Computed values

BaTa2O6 [Pbam] by PBEsol (remark: doubtful) => hole mass (harmonic mean over directions) 1.795 m_e
K3H2F [P-3m1] by PBEsol+D3(BJ) (remark: doubtful) => hole mass (harmonic mean over directions) 2.494 m_e
ZnSeO4 [I41/a] by r2SCAN+rVV10 => hole mass (harmonic mean over directions) 2.478 m_e
Ag2KPO4 [I-42m] by PBEsol => hole mass (harmonic mean over directions) 1.090 m_e
SnLuSbO6 [P312] by LDA (remark: doubtful) => hole mass (harmonic mean over directions) 2.874 m_e
Mg5Se2Te3 [I-4m2] by PBEsol+D3(BJ) (remark: doubtful) => hole mass (harmonic mean over directions) 0.494 m_e
Hg4Na4TeSe3 [Cm] by r2SCAN+rVV10 => hole mass (harmonic mean over directions) 0.679 m_e, energy of mixing from NaHgSe and NaHgTe in the C2/m structure 2.959 meV/atom
Ca2NaPO [P4/mmm] by mBEEF => hole mass (harmonic mean over directions) 0.328 m_e
NaICl2 [P63/mmc] by r²SCAN => hole mass (harmonic mean over directions) 1.240 m_e
PbZrO4 [Cmmm] by PBEsol => hole mass (harmonic mean over directions) 1.827 m_e, shear modulus (Hill average) 70.48 GPa, Young's modulus (Hill average) 185.7 GPa, Poisson's ratio (Hill average) 0.317, longitudinal speed of sound in a polycrystal 5.933 km/s
MgPbSSe [C2/m] by r²SCAN => hole mass (harmonic mean over directions) 0.582 m_e
Na5BrI4 [I4/mmm] by r²SCAN => hole mass (harmonic mean over directions) 1.029 m_e
ZnCdMg2Se4 [P-42m] by MGGAC => hole mass (harmonic mean over directions) 0.504 m_e
BaKSb [P4/nmm] by rVV10 (remark: doubtful) => hole mass (harmonic mean over directions) 0.969 m_e
Cd3Sc3P3SeS2 [Cm] by PBEsol (remark: doubtful) => hole mass (harmonic mean over directions) 1.739 m_e
Al3InP3Sb [Pmm2] by r²SCAN (remark: doubtful) => hole mass (harmonic mean over directions) 0.288 m_e